First-principles data

At the DFT (r2SCAN) level, the VRu$_{3}$(10$\bar{1}$0) surface in P6$_{3}$/mmc (14.0 Å thick) shows a surface energy of 2.5 J/m2.